Crystal, Symmetry, Method, Result
Ca₃Pd₂Ga₂, Pbcm, r²SCAN, density ρ 4.97 g cm⁻³; energy above the lowest-energy combination of other phases -21 meV atom⁻¹; cohesion energy 3.62 eV/atom; density of states at the Fermi energy 0.41 per eV per atom
Mg3ZnTe4, I-42m, r²SCAN, density ρ 4.15 g cm⁻³; energy above the lowest-energy combination of other phases 12 meV atom⁻¹; cohesion energy 2.89 eV/atom